Simulation summary

tantalum at the Σ9 (221)[1-10] symmetric tilt grain boundary in fcc copper (one solute per 0.77 nm² of boundary area) was studied in RPBE (remark: the same calculation in r2SCAN missed its lab check), where its impurity segregation energy from substitutional solution in bulk copper, energetically most favourable site (negative if bound) equals -0.18 eV.